Calculated properties

According to HSE06 hybrid DFT, the (011) surface of Pb2HgCrO6 [P-1] (ending in Pb (out of PbO) over O (out of PbO) and Hg, from the bulk band edges) has an EA of 2.93 eV.
At the r2SCAN meta-GGA level, a (010)-oriented surface of Gd$_{2}$Zn(SO$_{4}$)$_{2}$(TeO$_{3}$)$_{2}$ [P$\bar{1}$] (top layer O, then O and OTe, from the bulk band edges) shows an EA of 3.11 eV.